Computed values

Compound  Space group  Functional  Result
K2AuI  Fm-3m  HSE06  calculated smallest direct gap 2.931 eV
wurtzite AlP  P63mc  PBEsol+D3(BJ)  volume 20.0 Å³ per atom